Calculated properties

In3Ga4AlAs8 in Pm, +2% biaxial strain in the (010) plane, other dimensions held by r2SCAN → energy relative to the unstrained cell 9.396 meV/atom, mean in-plane stress, positive in tension 2.951 GPa
C6H18BGaO in P21/c, at 0.5 GPa by HSE06+D3 → calculated smallest direct gap 6.954 eV, hole mass (harmonic mean over directions) 3.848 m_e